Calculated properties

HgBe3S2Se2 [Pmm2], (010)-plane biaxial strain: +2%; LDA (VWN); orientationally averaged effective hole mass (harmonic average): 0.630 m_e
ordered Al0.75In0.25N [Pm-3m], at 3 GPa; PET-OMAD-S (machine-learned potential); volume: 9 Å3/atom
ordered Mg0.8Zn0.2O [I4/m]; rigid-ion Morse (force field); lowest optical phonon frequency at Γ (imaginary shown as negative): 199.6 cm^-1
AgCu3O8 [Amm2]; PBE+D3(BJ); volume: 11 Å3/atom